[r2SCAN] SmCo₂Be₂(110) surface (I4/mmm, no. 139) (remark: perhaps lowered by a distortion): surface energy = 1.62 J/m²
[r2SCAN] CrRu3Si2 (P-3m1): magnetic moment = 0.00 μB per atom
[r2SCAN] HfFeRh₂ (I4/mmm, no. 139): largest atomic moment = 3.35 μB, magnetisation = 0.76 T, size of the spin polarisation at Fermi level = 71 %, lead of parallel spins over the best other order = 49 meV per magnetic atom
[r2SCAN] CuHg2NiO4 (P2/c): shear modulus = 22 GPa, Young's modulus = 61 GPa
[r2SCAN+rVV10] Na₂Si₂O₅·10H₂O (C2, no. 5): magnetic moment = 0.00 μB per atom
[r2SCAN] MgPtSn₂ (R3m, no. 160): formation energy = -0.47 eV per atom
[r2SCAN+DMFT at 600 K with a fixed double counting, paramagnetic] Ni₂MnTe₂ (P3̄m1, no. 164), double counting: fixed, bands: r2scan, kelvin: 600: paramagnet's gap by DMFT = 0.0 eV, paramagnet's largest lasting local moment along one axis by DMFT = 4.09 μB, largest instantaneous local moment along one axis by DMFT = 4.17 μB
[r2SCAN] GaMo₃N₅ (Pna2₁, no. 33): formation energy = -0.51 eV per atom
[r2SCAN] Ti2V10Ga3Sb (Pmmm): bulk modulus = 126 GPa
[r2SCAN] PtAu₂ZrO₅ (C2, no. 5): magnetic moment = 0.00 μB per atom
[r2SCAN+rVV10] SnNbF6 (P42/nmc): volume = 13.7 Å³ per atom
[r2SCAN] FeNiP (P6̄2m, no. 189): bulk modulus = 170 GPa
[HSE06] Ni2In-type strontium fluoride (P6₃/mmc, no. 194): theoretical least direct gap = 8.29 eV
[r2SCAN] BaAuGaSe3 (C2221): theoretical band gap = 2.51 eV
[r2SCAN] YMoO₄ (P1̄, no. 2): formation energy = -2.86 eV per atom
[r2SCAN] Sr2Fe3RuSi4 (P1): volume = 17.5 Å³ per atom
[r2SCAN] Mo₂N₃(110) surface (Cmc2₁, no. 36) (remark: perhaps lowered by a distortion): surface energy = 0.91 J/m²
[PBEsol] Ti₂Co₂NiCuIn₂ (P4̄m2, no. 115): formation energy = -0.26 eV per atom
[r2SCAN] Ti₃C (P4₂/mnm, no. 136) (remark: the magnetic order is undecided): largest atomic moment = 0.14 μB, magnetisation = 0.13 T, size of the spin polarisation at Fermi level = 11 %, lead of parallel spins over the best other order = 3.7 meV per magnetic atom
[r2SCAN+rVV10] CuRuO4 (Cmcm): magnetic moment = 0.00 μB per atom
[r2SCAN+rVV10] Zn3Sb2 (C2/c), no spin: formation energy = -0.01 eV per atom; vs measured: Zn3Sb2 (phase not stated): formation enthalpy -30.5 kJ/mol, or -0.0632 eV/atom (298 K)
[r2SCAN] Ir₄Ge₃ (P2₁/m, no. 11), non-spin-polarized: volume = 15.6 Å³ per atom
[r2SCAN+rVV10] Rh₂PdPtIn₂Sb₂ (Pm, no. 6): formation energy = -0.50 eV per atom
[r2SCAN+U+rVV10] Cr₂VI₆ (Pnnm, no. 58): volume = 32.6 Å³ per atom
[r2SCAN+U] Na₃V₅O₁₂ (P1̄, no. 2): magnetic moment = 0.20 μB per atom
[r2SCAN+rVV10] YPtTiTe₅ (P3̄m1, no. 164) (remark: the magnetic order is undecided): largest atomic moment = 0.20 μB, magnetisation = 0.00 T, size of the spin polarisation at Fermi level = 17 %, lead of parallel spins over the best other order = 0.0 meV per magnetic atom
[r2SCAN] FeRhAl₂ (P4/mmm, no. 123): bulk modulus = 164 GPa
[r2SCAN+DMFT at 600 K with U = 6 eV, J = 0.98 eV and a fixed double counting] C15 HfCr₂, u: 6.0, j: 0.98, double counting: fixed, bands: r2scan, kelvin: 600: magnetic ions' share of the states at the poorer edge of the gap by DMFT, taken as 0 if there is no gap or a wide band sets it = 0.00 %
[r2SCAN+DMFT at 600 K with U = 4.5 eV and a fixed double counting] Ti₃Mo (Fm3̄m, no. 225), u: 4.5, double counting: fixed, bands: r2scan, kelvin: 600: magnetic ions' share of the states at the poorer edge of the gap by DMFT, taken as 0 if there is no gap or a wide band sets it = 0.00 %
[r2SCAN] Lu₂ZnO₄ (Pmn2₁, no. 31): density = 8.46 g/cm³, energy above competing phases = 84 meV/atom, cohesive energy = 6.21 eV/atom
[HSE06] manganese sulfide (Ibam, no. 72): theoretical band gap = 3.04 eV
[r2SCAN+rVV10] SrTi₂H₆ (R3̄m, no. 166): volume = 9.4 Å³ per atom